Calculated properties

We ran r²SCAN on Ta₂TiSi₂ (No. 127) and found that its formation energy from the elements is -0.7 eV per atom.
We ran DFT-LDA on ordered SnCdSTe₀.₇₅Se₀.₂₅ (No. 42) (remark: doubtful: it includes the strain energy of another functional's geometry) and found that its formation energy from the elements is -0.4 eV per atom.
We ran N12 on TiSe₂ (No. 166) (remark: doubtful: it includes the strain energy of another functional's geometry) and found that its formation energy from the elements is -1.0 eV per atom.
We ran HSE06+D3(BJ) on Sn₃NbS₈ (No. 10) (remark: doubtful: it includes the strain energy of another functional's geometry) and found that its formation energy from the elements is -0.7 eV per atom.